- stannite Cu2CdSiTe4 (space group I-42m), Co substituting for Cu, 1 in 8: PBEsol M_tot per cell 2 Bohr magnetons, maximum local spin moment 1.482 Bohr magnetons
- KNaSn2Cl6 (space group R3, no. 146), neutral sodium-on-tin antisite defect (Na_Sn) (6-fold site), 30-site supercell: r2SCAN+D3(BJ)-ATM M_tot per cell 1 Bohr magnetons, maximum local spin moment 0.290 Bohr magnetons
- Dion–Jacobson CsBiNb2O7, phosphorus atom occupying an oxygen lattice site (P_O) (site 4 of 4), on 1 of 28 sublattice sites: TASK M_tot per cell 1.006 Bohr magnetons, maximum local spin moment 0.344 Bohr magnetons
- Sr3ScCrO6 (space group R-3c), Ba substituting for Sr, 16.7% Ba: PBEsol (remark: not the ground state) M_tot per cell 6 Bohr magnetons, maximum local spin moment 2.354 Bohr magnetons
- TiSn2S2Se4 (space group P-3m1, no. 164), phosphorus atom occupying a selenium lattice site (P_Se) (next to 3 Ti), on 1 of 16 sublattice sites: LDA (remark: doubtful: the moment doesn't fit the electron count, so bands are partly filled on this k-mesh) M_tot per cell 0.548 Bohr magnetons, maximum local spin moment 0.054 Bohr magnetons
- CsLiMgS2 (space group I-4m2), neutral Li vacancy, 25-atom cell: PBEsol M_tot per cell 0.999 Bohr magnetons, maximum local spin moment 0.104 Bohr magnetons
- gahnite (ZnAl2O4), rhenium atom occupying a zinc lattice site (Re_Zn), on 1 of 8 sublattice sites: PBEsol+SOC (remark: doubtful: the moment doesn't fit the electron count, so bands are partly filled on this k-mesh) M_tot per cell 4.655 Bohr magnetons, maximum local spin moment 3.439 Bohr magnetons, maximum absolute site-resolved orbital moment m_orb 0.152 Bohr magnetons
- TaO2F (space group Imma), neutral O vacancy (site 1 of 2), 32-atom cell: MS-B86bl (remark: doubtful: the moment doesn't fit the electron count, so bands are partly filled on this k-mesh) M_tot per cell 1.112 Bohr magnetons, maximum local spin moment 0.170 Bohr magnetons
- ZnAl2SnN4 (space group Pm, no. 6), neutral tin vacancy (V_Sn), 32-site supercell: r2SCAN M_tot per cell 4 Bohr magnetons, maximum local spin moment 0.872 Bohr magnetons
- Fe4CoAl5 (space group P4/mmm, no. 123), gold atom occupying a cobalt lattice site (Au_Co), on 1 of 4 sublattice sites: PBEsol (remark: doubtful) M_tot per cell 9.449 Bohr magnetons
- Sr4TiCoO8 (space group Cmmm, no. 65), neutral interstitial oxygen (O_i), 28-site supercell: HSE06 (remark: doubtful) M_tot per cell 2 Bohr magnetons
- Cr2FeGaN (space group P4/mmm, no. 123), neutral iron-on-gallium antisite defect (Fe_Ga), 30-site supercell: r2SCAN+rVV10 M_tot per cell 45.98 Bohr magnetons, maximum local spin moment 3.104 Bohr magnetons
- Ba2MgF6 (space group P-3m1, no. 164), neutral lithium interstitial (Li_i), 27-site supercell: LDA (remark: doubtful) M_tot per cell 0.004 Bohr magnetons, maximum local spin moment 0.001 Bohr magnetons
- Ti2MnF9 (space group P-3m1, no. 164), oxygen atom occupying a fluorine lattice site (O_F) (next to 1 Mn and 1 Ti), on 1 of 27 sublattice sites: r2SCAN M_tot per cell 17 Bohr magnetons, maximum local spin moment 4.373 Bohr magnetons
- Ta2SnO6 (space group C2/c), Fe substituting for Ta, 1 in 8: r2SCAN M_tot per cell 3 Bohr magnetons
- alpha-cristobalite SiO2, hydrogen atom occupying an oxygen lattice site (H_O), on 1 of 32 sublattice sites: optB86b-vdW M_tot per cell 1 Bohr magnetons, maximum local spin moment 0.275 Bohr magnetons
- Mn2FeTaO6 (space group R3), neutral Mn vacancy (site 2 of 2), 40-atom cell: r2SCAN M_tot per cell 23 Bohr magnetons, maximum local spin moment 4.278 Bohr magnetons
- scheelite-type SrMoO4 (space group I41/a), Re substituting for Sr, 1 in 4: PBEsol (remark: doubtful: the moment doesn't fit the electron count, so bands are partly filled on this k-mesh) M_tot per cell 0.778 Bohr magnetons, maximum local spin moment 0.408 Bohr magnetons
- α-cristobalite BeF2 (space group P4_12_12, no. 92), neutral interstitial fluorine (F_i), 48-site supercell: PBEsol M_tot per cell 1 Bohr magnetons, maximum local spin moment 0.309 Bohr magnetons
- BaTi2HfO6 (space group Pmn21), Y substituting for Ba, 1 in 4: r2SCAN M_tot per cell 9 Bohr magnetons, maximum local spin moment 0.813 Bohr magnetons
- Y3Sc3In2N8 (space group Pm), Hg substituting for In (site 1 of 2), 1 in 4: r2SCAN+rVV10 M_tot per cell 0.964 Bohr magnetons, maximum local spin moment 0.156 Bohr magnetons
- CaO, germanium atom occupying an oxygen lattice site (Ge_O), 3.7% Ge substitution: PBEsol+SOC M_tot per cell 1.987 Bohr magnetons, maximum local spin moment 0.662 Bohr magnetons, maximum absolute site-resolved orbital moment m_orb 0.165 Bohr magnetons
- half-Heusler TiPtGe (space group F-43m), Gd substituting for Ti, 1 in 8: MGGAC (remark: doubtful) M_tot per cell 7.834 Bohr magnetons, maximum local spin moment 6.901 Bohr magnetons
- MgZn7S4Se4 (space group P1, no. 1), neutral zinc vacancy (V_Zn) (site 4 of 7), 32-site supercell: LDA (remark: doubtful: the moment doesn't fit the electron count, so bands are partly filled on this k-mesh) M_tot per cell 0.565 Bohr magnetons, maximum local spin moment 0.249 Bohr magnetons